[HSE06] RhPd(101̄1) [P3̄m1, trigonal], film thickness 9.1 Å (remark: doubtful: it includes the strain energy of another functional's geometry): surface energy = 1.83 J/m²
[PET-OMat-S (machine-learned potential)] MgPd₅Ag₄(101) [P4/mmm, tetragonal], film thickness 9.3 Å: surface energy = 1.27 J/m²
[MACE-MPA-0 (machine-learned potential)] Ta4Nb5 [I4/mmm], (100) surface, 14.7 Å film: surface energy = 2.47 J/m²
[r2SCAN] Mg4RhPd2Au [R-3m], (11-20) surface, 11.1 Å film: surface energy = 1.22 J/m²
[PBEsol] CrCo₅(100) [C2/m, monoclinic], film thickness 7.3 Å (remark: doubtful): surface energy = 3.12 J/m²
[HISS] In₄AlP₂As₃(010) [Cm, monoclinic], film thickness 8.4 Å (remark: doubtful: it includes the strain energy of another functional's geometry): surface energy = 0.70 J/m²
[SevenNet-0 (machine-learned potential)] orthorhombic RuB₂(110), film thickness 9.7 Å: surface energy = 1.56 J/m²
[SG4] ScZr₅Ru₄(110) [P4/mmm, tetragonal], film thickness 9.2 Å (remark: doubtful: it includes the strain energy of another functional's geometry): surface energy = 1.99 J/m²
[vdW-DF3-opt2] Nb6CN2 [P-31m], (10-10) surface, 18.4 Å film (remark: doubtful: it includes the strain energy of another functional's geometry): surface energy = 2.98 J/m²
[revTPSS] MgO(112̄0) [P6₃mc, hexagonal], film thickness 8.1 Å (remark: doubtful: it includes the strain energy of another functional's geometry): surface energy = 1.43 J/m² [lab value: MgO (Fm-3m): mean surface energy = 1 J/m² (298 K)]
[r2SCAN] SrCa₂N₂(112̄0) [P3̄m1, trigonal], film thickness 5.9 Å: surface energy = 1.21 J/m²
[r2SCAN+D3(BJ)-ATM] TiVO₄(100) [Pmma, orthorhombic], film thickness 3.8 Å: surface energy = 0.70 J/m²
[HSEsol] HfNbAg(100) [P4/nmm, tetragonal], film thickness 6.8 Å (remark: doubtful: it includes the strain energy of another functional's geometry): surface energy = 2.23 J/m²
[r2SCAN+SOC] DyNiIn₂(001) [Cmcm, orthorhombic], film thickness 3.7 Å (remark: doubtful: it includes the strain energy of another functional's geometry): surface energy = 1.27 J/m²
[HSE06] AuIn₆Bi₂(110) [P2/m, monoclinic], film thickness 7.6 Å (remark: doubtful: it includes the strain energy of another functional's geometry): surface energy = 0.30 J/m²
[PBEsol] Rh₄Co(110) [I4/m, tetragonal], film thickness 12.5 Å: surface energy = 3.01 J/m²
[r2SCAN] K₂NaRhF₆(110) [Fm3̄m, cubic], film thickness 8.9 Å: surface energy = 0.53 J/m²
[SevenNet-0 (machine-learned potential)] HfRhNiSn(110) [F4̄3m, cubic], film thickness 6.7 Å: surface energy = 0.95 J/m²
[HSE06] La₃Ag₃In(010) [P1̄, triclinic], film thickness 11.2 Å (remark: doubtful: it includes the strain energy of another functional's geometry): surface energy = 0.70 J/m²
[r2SCAN] ordered HfAs₀.₅P₀.₅(112̄0) [P6₃/mmc, hexagonal], film thickness 3.7 Å (remark: doubtful: it includes the strain energy of another functional's geometry): surface energy = 1.32 J/m²
[MS2] TiRhAs [F-43m], (110) surface, 8.2 Å film (remark: doubtful: it includes the strain energy of another functional's geometry): surface energy = 1.92 J/m²
[r2SCAN] HfNbPd(100) [P4/nmm, tetragonal], film thickness 5.1 Å: surface energy = 2.28 J/m²
[LDA] Mg₂Tl(101̄0) [P6̄2m, hexagonal], film thickness 21.1 Å (remark: doubtful: it includes the strain energy of another functional's geometry): surface energy = 0.67 J/m²
[r2SCAN+rVV10] Ni₂ZrGe₂(100) [P4/nmm, tetragonal], film thickness 7.6 Å: surface energy = 1.88 J/m²
[PBEsol] Sr₂MgS₃(101̄0) [P3̄m1, trigonal], film thickness 7.0 Å: surface energy = 0.84 J/m²
[LDA] YScRhPt(110) [P4mm, tetragonal], film thickness 7.0 Å (remark: doubtful: it includes the strain energy of another functional's geometry): surface energy = 1.50 J/m²
[r2SCAN] Ti₂WRu(110) [P4/mmm, tetragonal], film thickness 10.9 Å: surface energy = 2.82 J/m²
[LDA] In₂AlPSb₂(100) [I4̄m2, tetragonal], film thickness 6.6 Å (remark: doubtful: it includes the strain energy of another functional's geometry): surface energy = 0.67 J/m²
[PBEsol] ZrMnPt2 [I-4m2], (100) surface, 3.9 Å film: surface energy = 2.06 J/m²
[r2SCAN+SOC] Sc₅PtAu₄(101) [P4/mmm, tetragonal], film thickness 6.6 Å (remark: doubtful: it includes the strain energy of another functional's geometry): surface energy = 1.51 J/m²
[PBEsol] Au₆Ag₅Sn(010) [C2/m, monoclinic], film thickness 8.7 Å: surface energy = 1.12 J/m²
[MACE-MPA-0 (machine-learned potential)] V₂NiCu(110) [P4/mmm, tetragonal], film thickness 8.8 Å: surface energy = 2.14 J/m²